Simulation summary

[SCAN] NbTaY2Si2 (P-4m2): near-Fermi-level density of states (DOS, window half-width ≈ 0.2 eV) = 0.972 states/eV per atom
[r²SCAN] Ni3CoSi4 (R3), +1% biaxial strain parallel to (11-20): near-Fermi-level density of states (DOS, window half-width ≈ 0.2 eV) = 0.247 states/eV per atom, energy relative to the unstrained structure = 2.312 meV/atom, average of the two in-plane principal stresses (tension taken as positive) = 3.276 GPa
[PBEsol+SOC] Ir2ScHf (Fm-3m): near-Fermi-level density of states (DOS, window half-width ≈ 0.2 eV) = 0.789 states/eV per atom
[LDA] Co2Fe7 (P-3m1): near-Fermi-level density of states (DOS, window half-width ≈ 0.2 eV) = 0.888 states/eV per atom, spin polarization near the Fermi level = 15.35 %, maximum local spin moment = 2.441 Bohr magnetons
[PBEsol+SOC] A15 Ta: near-Fermi-level density of states (DOS, window half-width ≈ 0.2 eV) = 1.084 states/eV per atom
[r2SCAN+SOC] La2SiO2 (I4/mmm): near-Fermi-level density of states (DOS, window half-width ≈ 0.2 eV) = 0.748 states/eV per atom
[r2SCAN+SOC] FeMo2B2 (P4/mbm): near-Fermi-level density of states (DOS, window half-width ≈ 0.2 eV) = 0.475 states/eV per atom, maximum local spin moment = 2.228 Bohr magnetons, maximum absolute m_orb over all atomic sites = 0.053 Bohr magnetons
[LAK] PdIrSi2 (Pmc21) (remark: doubtful: the average over energy may be far from the value at the Fermi level itself, and can even change the other way): near-Fermi-level density of states (DOS, window half-width ≈ 0.2 eV) = 0.222 states/eV per atom
[r²SCAN] SnV4C2Se (P-6m2): near-Fermi-level density of states (DOS, window half-width ≈ 0.2 eV) = 0.671 states/eV per atom
[HSE06] W6TaHf2 (C2/m), at the lattice parameters of Ti2TaW6: near-Fermi-level density of states (DOS, window half-width ≈ 0.2 eV) = 0.573 states/eV per atom
[LDA] LaSn (Cmcm): near-Fermi-level density of states (DOS, window half-width ≈ 0.2 eV) = 0.785 states/eV per atom, avg. Fermi velocity vF = 3.494 10⁵ m/s
[SOGGA] NbTiSr2O6 (C2/m): near-Fermi-level density of states (DOS, window half-width ≈ 0.2 eV) = 0.203 states/eV per atom
[r2SCAN+rVV10] CoCa8 (Fm-3m), uniaxially strained by -1.5% along [110] (remark: doubtful): near-Fermi-level density of states (DOS, window half-width ≈ 0.2 eV) = 0.755 states/eV per atom
[rSCAN] TiZrTe4 (P2/m), uniaxially strained by -1% along [001] (remark: doubtful): near-Fermi-level density of states (DOS, window half-width ≈ 0.2 eV) = 0.306 states/eV per atom
[vdW-DF2] CuPd2In2 (P-3m1): near-Fermi-level density of states (DOS, window half-width ≈ 0.2 eV) = 0.400 states/eV per atom
[vdW-DF-cx] PtPdCdIn (Pmmm): near-Fermi-level density of states (DOS, window half-width ≈ 0.2 eV) = 0.392 states/eV per atom
[AM05] Al2Cr3NbC2 (P3m1): near-Fermi-level density of states (DOS, window half-width ≈ 0.2 eV) = 0.724 states/eV per atom
[PBEsol] Al2Sr (P6/mmm), at the lattice parameters of SrGa2: near-Fermi-level density of states (DOS, window half-width ≈ 0.2 eV) = 0.533 states/eV per atom, avg. Fermi velocity vF = 5.071 10⁵ m/s, Hill shear modulus = 31.52 GPa, Young's modulus E in the Hill approximation = 80.60 GPa, single-crystal elastic constant C11 = 127.1 GPa, single-crystal elastic constant C12 = 63.31 GPa
[r²SCAN] CoPdSi (P4/nmm), on the lattice of PdPtSi: near-Fermi-level density of states (DOS, window half-width ≈ 0.2 eV) = 0.556 states/eV per atom
[LDA] IrMnO4 (P2/m): near-Fermi-level density of states (DOS, window half-width ≈ 0.2 eV) = 0.505 states/eV per atom, spin polarization near the Fermi level = 30.42 %, maximum local spin moment = 2.674 Bohr magnetons
[PBEsol] RuCo5 (Cmmm): near-Fermi-level density of states (DOS, window half-width ≈ 0.2 eV) = 1.629 states/eV per atom, spin polarization near the Fermi level = -10.98 %
[TM] Ir8Re (I4/mmm): near-Fermi-level density of states (DOS, window half-width ≈ 0.2 eV) = 0.731 states/eV per atom
[LDA] WNbSe4 (Cm), at the lattice parameters of NbWS4: near-Fermi-level density of states (DOS, window half-width ≈ 0.2 eV) = 0.488 states/eV per atom
[PBEsol] ErMg3Te4 (Cmmm): near-Fermi-level density of states (DOS, window half-width ≈ 0.2 eV) = 1.101 states/eV per atom, spin polarization near the Fermi level = -91.67 %, maximum local spin moment = 2.304 Bohr magnetons
[r²SCAN] Ga2ZnCuY4 (R-3m): near-Fermi-level density of states (DOS, window half-width ≈ 0.2 eV) = 0.678 states/eV per atom
[HSEsol] ZrRhAl5 (P4/mmm): near-Fermi-level density of states (DOS, window half-width ≈ 0.2 eV) = 0.236 states/eV per atom
[PBEsol] Sn2Ni3Cu2 (C2/m), -0.75% biaxial strain parallel to (001): near-Fermi-level density of states (DOS, window half-width ≈ 0.2 eV) = 0.586 states/eV per atom, energy relative to the unstrained structure = 0.875 meV/atom, average of the two in-plane principal stresses (tension taken as positive) = -1.162 GPa
[HSE06] ScSi2 (Cmcm), at the lattice parameters of ScGe2: near-Fermi-level density of states (DOS, window half-width ≈ 0.2 eV) = 0.327 states/eV per atom
[PBEsol] Zn2SrSb2 (P-3m1), uniaxially strained by -1.2% along [1-100]: near-Fermi-level density of states (DOS, window half-width ≈ 0.2 eV) = 0.042 states/eV per atom, energy relative to the unstrained structure = 0.946 meV/atom, uniaxial stress σ (positive in tension) = -0.898 GPa
[TM] GaRuMg2 (P63/mmc): near-Fermi-level density of states (DOS, window half-width ≈ 0.2 eV) = 0.516 states/eV per atom
[PBEsol] Al5Ni2AgCo2 (Amm2): near-Fermi-level density of states (DOS, window half-width ≈ 0.2 eV) = 0.436 states/eV per atom, spin polarization near the Fermi level = 16.67 %, maximum local spin moment = 0.321 Bohr magnetons
[HSE06] RuCoGe2Si2 (R-3m): near-Fermi-level density of states (DOS, window half-width ≈ 0.2 eV) = 0.238 states/eV per atom